{"formula": "gas-phase dissociation WOCl4(py)⁺ → WCl4(py)⁺ + O", "case": "py: pyridine", "xc": "ωB97M-V//ωB97X-D3(BJ)", "remark": "not checked against measurements", "dissociation energy at 0 K [eV]": 3.57}
{"formula": "α-Al2O3", "case": "nearest-neighbor V_Al–Ga_Al pair, charge -2, spin 1/2, about C1 symmetry, nucleus: Ga with 6 O at 1.81 to 2.19 Å, part of the defect, 4.13 Å from the atom with the most spin", "xc": "r²SCAN on HSE06 geometries", "quadrupole coupling eQVzz/h of ⁶⁹Ga [MHz]": -17.1, "net spin on the atom (in its Voronoi cell) [electrons]": 0.000}
{"formula": "the aqueous cleavage of the Si-O bond of Si(NH2)2(OH)-OSiH3 (a cluster model of silicon oxynitride) by OH⁻ with N(CH3)4⁺", "case": "3 further explicit waters, etchant at 1 mol/L, its parts already together, associative path", "xc": "PBE0-D3(BJ)/SMD//B3LYP-D4", "remark": "this method missed its lab check; the change with temperature is unreliable", "log10 of the Eyring rate per bond in s⁻¹ (80 °C, 1 mol/L of preassociated etchant)": 4.3}
{"formula": "amorphous oxide of In and Zn in the atomic ratio 1:5", "case": "Zn atom (bonded to 4 O; 2.68 Å from the defect) at interstitial H (charge +1; as a hydroxyl; nearest metals Zn at 2.3 Å, Zn at 2.4 Å, Zn at 2.6 Å, Zn at 2.7 Å and Zn at 2.8 Å)", "xc": "HSE06 on r²SCAN geometries", "remark": "such values missed their lab check; a learned potential made the glass; includes a lasting rearrangement of the glass; the sign means little, as η is near 1", "quadrupole coupling C_Q of ⁶⁷Zn [MHz]": 11.5}
{"formula": "amorphous In-Zn oxide (In:Zn = 2:1)", "case": "O atom (bonded to 2 In and 1 Zn; 3.48 Å from the defect) at an O vacancy (charge 0; the missing O was bonded to 3 In and 1 Zn; nearest metals In at 1.6 Å, In at 2.1 Å, In at 2.4 Å, Zn at 2.7 Å and In at 3.7 Å)", "xc": "DFT-r2SCAN", "remark": "not checked against measurements; a learned potential made the glass; it may ionize in a larger cell; with the core hole its sign may differ", "initial-state O 1s binding-energy shift (relative to its element's mean in the defect-free film) [eV]": -0.37, "initial-state O 1s binding-energy shift (relative to the same atom without the defect) [eV]": -0.08}
{"formula": "the reaction (CH3)3CNH2* → CH3C(CH2)(CH3)NH2* + H* on Ru(0001) precovered with 2.9 PF3 per nm²", "case": "1.02 nm² cell", "xc": "harmonic transition-state theory on rev-vdW-DF2", "remark": "this method missed its lab check on clean surfaces' barriers; any barrier to entering the layer is left out; may be too fast, as any rise to the separated fragments isn't counted", "log10 of the reaction probability per collision from the gas (300 °C, if the layer doesn't block it)": 0.0}
{"formula": "cubic Y2O3", "sg": "Ia-3", "case": "interstitial O, net spin 0 μB at charge +2 and 1 μB at charge +1", "xc": "HISS", "remark": "the host itself traps this carrier about as well; this method missed its lab check", "transition level above valence band (+2/+1) [eV]": 0.94, "transition level below conduction band (+2/+1) [eV]": 5.48}
{"formula": "wurtzite BeO", "sg": "P63mc", "case": "B on Be's site next to interstitial H, charge -2", "xc": "DFT-r2SCAN", "remark": "such values missed their lab check", "initial-state O 1s binding-energy shift from the perfect crystal (one atom 4.2 Å from the defect's centre) [eV]": -2.61}
{"formula": "bixbyite In2O3", "sg": "Ia-3", "case": "Na_In, 6-fold O-coordinated In site, mean distance 2.18 Å, total magnetic moment 1 μB for q = -1 and 0 μB for q = -2", "xc": "HISS", "remark": "one charge is never the lowest (negative U); the host also self-traps holes; such barriers missed their lab check, and real ones can be far lower", "Marcus capture barrier (hole capture at charge -2) [eV]": 0.03}
{"formula": "an As vacancy near the interface of pseudomorphic In0.5Al0.5As on In0.5Ga0.5As(001)", "case": "6.6 Å into the In0.5Ga0.5As from interface 1, at a site bonded to 2 Ga + 2 In", "xc": "TASK", "remark": "one site in one model; not converged with the cell's size; the same calculation in HSE06 missed its lab check", "effective correlation energy U (charge 0) [eV]": 0.00, "effective correlation energy U (charge -1) [eV]": 0.43}
{"formula": "hydroxylated (010) surface of β-Ga2O3 with OH densities of 5.8 nm⁻² (terminal) and 5.8 nm⁻² (bridging)", "case": "Ga atom (in C2H5Ga; bonded to C, and to 4 O of the surface) of the adsorbed product of the step O-H* + O-GaEt2* → (O)2GaEt* + C2H6 (earlier: GaEt3 binds at O-H and loses Et as C2H6), surface concentration Γ = 0.73 nm⁻²", "xc": "HSE06 ΔSCF on r²SCAN+rVV10 geometries", "remark": "its lab check passed, but had no case like this; its calibration, in a metal, may not carry over; the product may have lower forms", "core-level Ga 2p3/2 binding energy (from the vacuum level of the adsorbate-free surface, calibrated to one measured line) [eV]": 1122.19}
{"formula": "monoclinic ZrO2", "case": "nearest-neighbor La_Zr–La_Zr pair, charge -1, spin 1/2, about C1 symmetry, nucleus: La with 7 O at 2.21 to 2.54 Å, part of the defect, 2.54 Å from the atom with the most spin", "xc": "r²SCAN on HSE06 geometries", "remark": "this charge is never the stable one", "net spin on the atom (in its Voronoi cell) [electrons]": 0.004}
{"formula": "Aurivillius-phase SrBi2Ta2O9", "sg": "Cmc2_1", "case": "Ce_Ta, each chemical potential set to the energy per atom of the pure element", "xc": "r²SCAN with HSE06 band edges", "remark": "not checked against measurements", "formation energy with Fermi level in mid gap [eV]": 1.46, "most stable charge with Fermi level in mid gap [e]": -1}
{"formula": "chlorine abstraction by AlCl3* from ZrCpCl3*, yielding ZrCpCl2* + AlCl4*, on the Al termination of D0_23-ZrAl3(110)", "xc": "r²SCAN+rVV10//rev-vdW-DF2", "remark": "the same calculation in rev-vdW-DF2 missed its lab check; further bonds break past the saddle", "activation barrier from the separately adsorbed reactants [eV]": 0.51}
{"formula": "hydrogen-terminated Si0.5Ge0.5 (100)-(2×1) with singly capped dimer atoms, modified by adding 0.8 × 10¹⁴ cm⁻² of HCl", "case": "recoil ejection of SiCl from the surface, E_kick = 8.763 eV away from the surface along its normal, on SiCl as a whole, single run, 1 Si-Si and 2 Si-Ge anchoring bonds, Si 1.93 Å below the topmost atom, 1.22 nm² cell, 0 K", "xc": "r²SCAN molecular dynamics", "greatest force pulling the SiCl back [eV/Å]": 4.32, "rise of the SiCl at the greatest force [Å]": 1.08, "angle of its flight from the normal (as the SiCl comes clear) [degrees]": 34, "kinetic energy of its lateral motion (as the SiCl comes clear) [eV]": 0.30, "kinetic energy of its rotation and vibration (as the SiCl comes clear) [eV]": 0.45, "kinetic energy of the slab (as the SiCl comes clear) [eV]": 0.73}
{"formula": "the gas-phase protolysis Ir(OH)2F4 + H2O → Ir(OH)3F3 + HF", "xc": "r²SCAN-D4//ωB97X-D3(BJ)", "remark": "the same calculation in ωB97M-V missed its lab check on activation energies; strong spin-orbit coupling is left out", "activation enthalpy at 298 K (from separated reactants, quartet path) [kJ/mol]": 163.1}